{"formula": "Fr3H2I", "sg": "P-3m1, #164", "xc": "r2SCAN+rVV10", "number of 1s electrons per hydrogen atom in filled states": 1.6, "hydrogen 1s band centre (filled states only, valence band top at zero) [eV]": -0.40, "number of 5p electrons per iodine atom in filled states": 5.7, "iodine 5p band centre (filled states only, valence band top at zero) [eV]": -1.63}
{"formula": "SmOs2", "sg": "P6_3/mmc, #194", "xc": "r²SCAN", "number of 5d electrons per samarium atom in filled states": 2.3, "centroid of the occupied Sm 5d PDOS (E_F = 0) [eV]": -2.71, "number of 5d electrons per osmium atom in filled states": 6.9, "centroid of the occupied Os 5d PDOS (E_F = 0) [eV]": -2.86}
{"formula": "La2CoCuC", "sg": "P4/mmm, #123", "xc": "r²SCAN", "number of 5d electrons per lanthanum atom in filled states": 2.2, "centroid of the occupied La 5d PDOS (E_F = 0) [eV]": -2.14, "number of 4f electrons per lanthanum atom in filled states": 0.2, "centroid of the occupied La 4f PDOS (E_F = 0) [eV]": -1.83, "number of 3d electrons per cobalt atom in filled states": 7.7, "centroid of the occupied Co 3d PDOS (E_F = 0) [eV]": -2.20}
{"formula": "SrPd2Bi2", "sg": "C2/m, #12", "xc": "r2SCAN+rVV10", "number of 4d electrons per palladium atom in filled states": 9.4, "centroid of the occupied Pd 4d PDOS (E_F = 0) [eV]": -3.08, "number of 6s electrons per bismuth atom in filled states": 1.8, "centroid of the occupied Bi 6s PDOS (E_F = 0) [eV]": -11.39, "number of 6p electrons per bismuth atom in filled states": 3.6, "centroid of the occupied Bi 6p PDOS (E_F = 0) [eV]": -3.21}
{"formula": "Ag2GeSbSe4", "sg": "Pmn2_1, #31", "xc": "r2SCAN+rVV10", "number of 4d electrons per silver atom in filled states": 9.8, "centroid of the occupied Ag 4d PDOS (E_F = 0) [eV]": -3.84, "number of 4s electrons per germanium atom in filled states": 1.8, "centroid of the occupied Ge 4s PDOS (E_F = 0) [eV]": -7.38, "number of 4p electrons per germanium atom in filled states": 2.0, "number of 5s electrons per antimony atom in filled states": 1.8}
{"formula": "Sc3Sn4", "sg": "Cmcm, #63", "xc": "r²SCAN", "number of 3d electrons per scandium atom in filled states": 1.9, "centroid of the occupied Sc 3d PDOS (E_F = 0) [eV]": -1.54, "number of 5s electrons per tin atom in filled states": 1.4, "centroid of the occupied Sn 5s PDOS (E_F = 0) [eV]": -7.41, "number of 5p electrons per tin atom in filled states": 3.0, "centroid of the occupied Sn 5p PDOS (E_F = 0) [eV]": -2.69}
{"formula": "Ta10Ga6B", "sg": "P-31m, #162", "xc": "r²SCAN", "number of 5d electrons per tantalum atom in filled states": 4.0, "centroid of the occupied Ta 5d PDOS (E_F = 0) [eV]": -2.29, "number of 4s electrons per gallium atom in filled states": 1.0, "centroid of the occupied Ga 4s PDOS (E_F = 0) [eV]": -7.24, "number of 4p electrons per gallium atom in filled states": 2.4, "centroid of the occupied Ga 4p PDOS (E_F = 0) [eV]": -3.04}
{"formula": "Hf2Pt2CuZn", "sg": "Ibam, #72", "xc": "r²SCAN", "number of 5d electrons per hafnium atom in filled states": 3.0, "centroid of the occupied Hf 5d PDOS (E_F = 0) [eV]": -3.02, "number of 5d electrons per platinum atom in filled states": 8.9, "centroid of the occupied Pt 5d PDOS (E_F = 0) [eV]": -4.29, "number of 3d electrons per copper atom in filled states": 9.7, "centroid of the occupied Cu 3d PDOS (E_F = 0) [eV]": -2.82}
{"formula": "C15H12BrN3O", "sg": "P-1", "xc": "r2SCAN+rVV10", "number of 2p electrons per nitrogen atom in filled states": 3.1, "nitrogen 2p band centre (filled states only, valence band top at zero) [eV]": -4.34, "number of 4p electrons per bromine atom in filled states": 5.0, "bromine 4p band centre (filled states only, valence band top at zero) [eV]": -2.67}
{"formula": "C3H9IN6O", "sg": "P-1, #2", "xc": "r2SCAN+rVV10", "number of 2p electrons per nitrogen atom in filled states": 3.7, "nitrogen 2p band centre (filled states only, valence band top at zero) [eV]": -5.02, "number of 5p electrons per iodine atom in filled states": 5.7, "iodine 5p band centre (filled states only, valence band top at zero) [eV]": -0.34}
{"formula": "Sr2IrCuIn4", "sg": "Amm2, #38", "xc": "r²SCAN", "number of 5p electrons per indium atom in filled states": 2.4, "centroid of the occupied In 5p PDOS (E_F = 0) [eV]": -2.62}
{"formula": "Th7Ir3", "sg": "P6_3mc, #186", "xc": "r²SCAN", "number of 6d electrons per thorium atom in filled states": 2.8, "centroid of the occupied Th 6d PDOS (E_F = 0) [eV]": -2.07, "number of 5f electrons per thorium atom in filled states": 0.5, "centroid of the occupied Th 5f PDOS (E_F = 0) [eV]": -1.76, "number of 5d electrons per iridium atom in filled states": 7.8, "centroid of the occupied Ir 5d PDOS (E_F = 0) [eV]": -3.25}
{"formula": "Rb(HF)(H2PO4)", "sg": "Pna2_1, #33", "xc": "r²SCAN", "number of 2p electrons per oxygen atom in filled states": 5.0, "oxygen 2p band centre (filled states only, valence band top at zero) [eV]": -2.52, "number of 2p electrons per fluorine atom in filled states": 5.7, "fluorine 2p band centre (filled states only, valence band top at zero) [eV]": -2.57}
{"formula": "TlAgI2", "sg": "I4/mcm", "xc": "r2SCAN+rVV10", "number of 6s electrons per thallium atom in filled states": 1.9, "thallium 6s band centre (filled states only, valence band top at zero) [eV]": -4.42, "number of 6p electrons per thallium atom in filled states": 1.0, "number of 4d electrons per silver atom in filled states": 9.9, "silver 4d band centre (filled states only, valence band top at zero) [eV]": -2.85, "number of 5p electrons per iodine atom in filled states": 5.3}
{"formula": "Ta2W4Mo", "sg": "R-3m, #166", "xc": "r²SCAN", "number of 5d electrons per tantalum atom in filled states": 3.9, "centroid of the occupied Ta 5d PDOS (E_F = 0) [eV]": -2.45, "number of 5d electrons per tungsten atom in filled states": 4.9, "centroid of the occupied W 5d PDOS (E_F = 0) [eV]": -2.65, "number of 4d electrons per molybdenum atom in filled states": 5.3, "centroid of the occupied Mo 4d PDOS (E_F = 0) [eV]": -2.36}
{"formula": "CrCo2ZnC", "sg": "P4/mmm, #123", "xc": "r²SCAN", "number of 3d electrons per chromium atom in filled states": 5.2, "centroid of the occupied Cr 3d PDOS (E_F = 0) [eV]": -2.38, "number of 3d electrons per cobalt atom in filled states": 7.8, "centroid of the occupied Co 3d PDOS (E_F = 0) [eV]": -2.31, "number of 3d electrons per zinc atom in filled states": 10, "centroid of the occupied Zn 3d PDOS (E_F = 0) [eV]": -7.27}
{"formula": "Ba2Ga6O11", "sg": "Pnnm, #58", "xc": "r²SCAN", "number of 5p electrons per barium atom in filled states": 5.9, "barium 5p band centre (filled states only, valence band top at zero) [eV]": -10.42, "number of 4s electrons per gallium atom in filled states": 0.5, "gallium 4s band centre (filled states only, valence band top at zero) [eV]": -5.43, "number of 4p electrons per gallium atom in filled states": 0.8, "gallium 4p band centre (filled states only, valence band top at zero) [eV]": -3.18}
{"formula": "KGeIO6", "sg": "P312, #149", "xc": "r²SCAN", "number of 5p electrons per iodine atom in filled states": 1.5, "iodine 5p band centre (filled states only, valence band top at zero) [eV]": -5.57, "number of 2p electrons per oxygen atom in filled states": 4.9, "oxygen 2p band centre (filled states only, valence band top at zero) [eV]": -1.91}
{"formula": "K3Ga2(PO4)3", "sg": "Pna2_1, #33", "xc": "r²SCAN", "number of 3p electrons per phosphorus atom in filled states": 1.1, "phosphorus 3p band centre (filled states only, valence band top at zero) [eV]": -4.97, "number of 2p electrons per oxygen atom in filled states": 5.0, "oxygen 2p band centre (filled states only, valence band top at zero) [eV]": -2.81}
{"formula": "La4CO2S", "sg": "P2/m, #10", "xc": "r²SCAN", "number of 5d electrons per lanthanum atom in filled states": 1.7, "centroid of the occupied La 5d PDOS (E_F = 0) [eV]": -2.79, "number of 4f electrons per lanthanum atom in filled states": 0.2, "centroid of the occupied La 4f PDOS (E_F = 0) [eV]": -2.57, "number of 2p electrons per carbon atom in filled states": 3.1, "centroid of the occupied C 2p PDOS (E_F = 0) [eV]": -1.45}
{"formula": "TiCu2Ga3", "sg": "Cmmm", "xc": "r²SCAN", "number of 4p electrons per gallium atom in filled states": 2.4, "centroid of the occupied Ga 4p PDOS (E_F = 0) [eV]": -4.00}
{"formula": "SrCo3P2", "sg": "C2/m, #12", "xc": "r²SCAN", "number of 3d electrons per cobalt atom in filled states": 8.0, "centroid of the occupied Co 3d PDOS (E_F = 0) [eV]": -2.00, "number of 3p electrons per phosphorus atom in filled states": 4.0, "centroid of the occupied P 3p PDOS (E_F = 0) [eV]": -4.59}
{"formula": "Zr2TaNi", "sg": "P4/mmm", "xc": "r²SCAN", "number of 4d electrons per zirconium atom in filled states": 3.1, "centroid of the occupied Zr 4d PDOS (E_F = 0) [eV]": -2.14, "number of 5d electrons per tantalum atom in filled states": 3.9, "centroid of the occupied Ta 5d PDOS (E_F = 0) [eV]": -1.79, "number of 3d electrons per nickel atom in filled states": 8.8, "centroid of the occupied Ni 3d PDOS (E_F = 0) [eV]": -2.22}
{"formula": "Cs2ThBr6", "sg": "Fm-3m", "xc": "r2SCAN+rVV10", "number of 5p electrons per cesium atom in filled states": 6.0, "cesium 5p band centre (filled states only, valence band top at zero) [eV]": -6.56, "number of 6d electrons per thorium atom in filled states": 2.2, "number of 5f electrons per thorium atom in filled states": 0.7, "thorium 5f band centre (filled states only, valence band top at zero) [eV]": -0.66, "number of 4p electrons per bromine atom in filled states": 5.4}
{"formula": "C14H12ClNO3S", "sg": "P-1", "xc": "r2SCAN+rVV10", "number of 2p electrons per nitrogen atom in filled states": 3.7, "nitrogen 2p band centre (filled states only, valence band top at zero) [eV]": -5.22, "number of 3p electrons per sulfur atom in filled states": 1.5, "sulfur 3p band centre (filled states only, valence band top at zero) [eV]": -7.35, "number of 3p electrons per chlorine atom in filled states": 5.1, "chlorine 3p band centre (filled states only, valence band top at zero) [eV]": -2.88}
{"formula": "Sr2InBiAs", "sg": "P2_1/m, #11", "xc": "r2SCAN+rVV10", "number of 5s electrons per indium atom in filled states": 1.3, "centroid of the occupied In 5s PDOS (E_F = 0) [eV]": -5.61, "number of 5p electrons per indium atom in filled states": 2.1, "number of 6s electrons per bismuth atom in filled states": 1.8, "centroid of the occupied Bi 6s PDOS (E_F = 0) [eV]": -10.78, "number of 6p electrons per bismuth atom in filled states": 3.9}
{"formula": "Zr4ZnC3", "sg": "P6_3/mmc, #194", "xc": "r²SCAN", "number of 4d electrons per zirconium atom in filled states": 2.9, "number of 3d electrons per zinc atom in filled states": 9.9, "centroid of the occupied Zn 3d PDOS (E_F = 0) [eV]": -6.76, "number of 2p electrons per carbon atom in filled states": 3.3, "centroid of the occupied C 2p PDOS (E_F = 0) [eV]": -2.88}
{"formula": "PdSb", "sg": "P2_1/m, #11", "xc": "r²SCAN", "number of 4d electrons per palladium atom in filled states": 9.3, "centroid of the occupied Pd 4d PDOS (E_F = 0) [eV]": -3.52, "number of 5s electrons per antimony atom in filled states": 1.7, "centroid of the occupied Sb 5s PDOS (E_F = 0) [eV]": -9.45, "number of 5p electrons per antimony atom in filled states": 3.2, "centroid of the occupied Sb 5p PDOS (E_F = 0) [eV]": -3.74}
{"formula": "YMnW2O8", "sg": "P1, #1", "xc": "r2SCAN+U", "number of 4d electrons per yttrium atom in filled states": 1.1, "yttrium 4d band centre (filled states only, valence band top at zero) [eV]": -5.07, "number of 3d electrons per manganese atom in filled states": 5.2, "manganese 3d band centre (filled states only, valence band top at zero) [eV]": -3.31, "number of 5d electrons per tungsten atom in filled states": 3.1, "tungsten 5d band centre (filled states only, valence band top at zero) [eV]": -5.71}
{"formula": "MgAg2Al", "sg": "Fm-3m, #225", "xc": "r²SCAN", "number of 4d electrons per silver atom in filled states": 9.8, "centroid of the occupied Ag 4d PDOS (E_F = 0) [eV]": -5.86, "number of 3p electrons per aluminum atom in filled states": 3.2, "centroid of the occupied Al 3p PDOS (E_F = 0) [eV]": -3.29}
{"formula": "Cu2ZrTe2Se", "sg": "C2/m, #12", "xc": "r²SCAN", "number of 3d electrons per copper atom in filled states": 9.8, "copper 3d band centre (filled states only, valence band top at zero) [eV]": -2.93, "number of 4d electrons per zirconium atom in filled states": 2.9, "zirconium 4d band centre (filled states only, valence band top at zero) [eV]": -3.18, "number of 5s electrons per tellurium atom in filled states": 1.8, "tellurium 5s band centre (filled states only, valence band top at zero) [eV]": -11.73}
{"formula": "Ti3Cu3Ga2", "sg": "Pmmm, #47", "xc": "r²SCAN", "number of 3d electrons per titanium atom in filled states": 3.0, "centroid of the occupied Ti 3d PDOS (E_F = 0) [eV]": -1.74, "number of 3d electrons per copper atom in filled states": 9.7, "centroid of the occupied Cu 3d PDOS (E_F = 0) [eV]": -3.28, "number of 4s electrons per gallium atom in filled states": 1.3, "centroid of the occupied Ga 4s PDOS (E_F = 0) [eV]": -6.87}